Na₂FeH₄ in I4/mmm / PET-OMat-S (machine-learned potential) / lowest optical phonon at the zone centre (negative if imaginary): 180.4 cm⁻¹
ZrSnSSe₃ in Cm / rev-vdW-DF2 / volume: 25 Å³/atom
TiNb₁₅ in Pm3̄m / WC / density of states within about 0.4 eV of the Fermi level: 1.477 states/eV per atom
K₂Au₂ZrTe₄ in C2 / B1WC (remark: doubtful: it includes the strain energy of another functional's geometry) / energy relative to the C222 order with 100% unlike pairs: 127.4 meV/atom
TiNiGeSi in Pmn2₁ / RPA@r2SCAN / energy of formation: -0.3 eV/atom
LaCuSO in R3m / MACE-MPA-0 (machine-learned potential) / shear modulus (Hill average): 15.34 GPa / Young's modulus (Hill average): 42.91 GPa / elastic constant C11: 96.77 GPa / elastic constant C12: 47.14 GPa / elastic constant C13: 52.27 GPa / elastic constant C33: 151.9 GPa
Ru₃Pt₅ in Cmmm / SCAN / density of states within about 0.2 eV of the Fermi level: 1.260 states/eV per atom
Cs₂RuCl₅Br in I4mm, +1.5% [100] uniaxial strain, lateral dimensions fixed / HSE06 / largest spin moment on one atom: 1.658 μB
IrCuS₄ in Cmmm / LDA / theoretical band gap: 0.0 eV
MgZnHg₄S₂Se₄ in Cm / r2SCAN / theoretical smallest direct gap: 0.468 eV
GeIrF₆ in P3̄ / SevenNet-0 (machine-learned potential) / volume: 14 Å³/atom
C₁₄H₈O₂ in P2₁/c, external pressure of 1.5 GPa / rVV10 / theoretical smallest direct gap: 1.838 eV